Computed values

LDA against the same mixture gives orthorhombic Ru₃ErSi₂ (Imma) (compare: mixture) an energy in LDA above the mixture of its competing phases of 93 meV per atom.